First-principles data

native oxide of molybdenum, modeled as amorphous MoO3 with 4.1 OH per nm², H2O adsorbed on a full inhibitor layer of acetic acid (bound by AcOH + OH* → C2H3O2* + H2O; 4.1 per nm²), 1.46 nm² cell, gas at 10 Pa by transition-state theory on ωB97M-V//r2SCAN+rVV10 (remark: r2SCAN+rVV10 missed its lab check on layers' densities and losses; one patch of a glass that a learned potential made) → log10 of the equilibrium fractional coverage by the intact molecule at 250 °C, ignoring reactions -7.3
clean (110) surface of tungsten, reaction Mo(PhEt)2 → C16H19Mo* + H* (by C-H scission; Mo(PhEt)2 = bis(ethylbenzene)molybdenum) at a full inhibitor layer of butanethiol (bound by BuSH → C4H9S* + ½ H2; 6.1 per nm²), less one molecule per cell,, 1.48 nm² cell by rev-vdW-DF2//r2SCAN+rVV10 (remark: not checked against measurements; an unconfirmed saddle; the reference layer relaxed to a lower form) → energy barrier with respect to the adsorbed state 1.81 eV
methylated amorphous SiO2 (a model of SiOCH), with 2.8 Si-CH3 and 1.4 OH per nm², carrying the product of O-H* + CoCp(CO)2 → O-Co(CO)2* + CpH, H2 adsorbed, 1.45 nm² cell by ωB97M-V//r2SCAN+rVV10 (remark: not checked against measurements; a structure isn't fully relaxed; one patch of a glass that a learned potential made; the slab may have a lower form) → molecular adsorption energy (negative if bound) -0.30 eV
bare Cu(110), reaction MoO2Cl2 → MoO2Cl* + Cl* at a full inhibitor layer of butanethiol (bound by BuSH → C4H9S* + ½ H2; 5.6 per nm²), 1.08 nm² cell by r2SCAN+rVV10 (remark: not checked against measurements; the inhibitors move aside, over an unknown barrier; the top may be a constrained point on the way into the layer) → TS energy relative to separated reactants 1.09 eV
TiN(100) (clean surface), reaction RuCpEt(CO)2 → Ru(C5H5)(CO)2* + Et* (RuCpEt(CO)2 = dicarbonyl(cyclopentadienyl)(ethyl)ruthenium) at a full inhibitor layer of aniline (bound by aniline → C6H6N* + ½ H2; 4.5 per nm²), 1.78 nm² cell by r2SCAN+rVV10 (remark: not checked against measurements; from a constrained structure, not a true saddle; the inhibitors move aside, over an unknown barrier) → TS energy relative to separated reactants 3.89 eV, energy barrier with respect to the adsorbed state 4.38 eV, ΔETS = ETS(with inhibitor) − ETS(without inhibitor), best site on each surface 4.22 eV
a-HfO2 (6.7 OH/nm²), octylphosphonic acid adsorbed, 2.39 nm² cell by transition-state theory on optB88-vdW//r2SCAN+rVV10 (remark: not checked against measurements; one patch of a glass that a learned potential made) → Arrhenius desorption activation energy of the intact molecule at 250 °C 2.34 eV, 150 °C rate constant for desorption as the intact molecule, as log10(k/s⁻¹) -5.7, 250 °C rate constant for desorption as the intact molecule, as log10(k/s⁻¹) -0.3, 350 °C rate constant for desorption as the intact molecule, as log10(k/s⁻¹) 3.3, 450 °C rate constant for desorption as the intact molecule, as log10(k/s⁻¹) 5.9
clean (0001) surface of ruthenium, reaction Rh(acac)3 → Rh(acac)2* + acac* (Rh(acac)3 = tris(acetylacetonato)rhodium), 1.57 nm² cell, gas at 10 Pa by transition-state theory on r2SCAN+rVV10 (remark: this method missed its lab check on sticking probabilities; crowded by its periodic images; from a constrained structure, not a true saddle; the adsorbed molecule has a nearly broken bond; with estimated vibrations) → log10(A / s⁻¹) for the reaction from the adsorbed state at 250 °C 12.9, log10 of the first-order rate constant for reaction of the adsorbed species, in s⁻¹, at 250 °C 2.8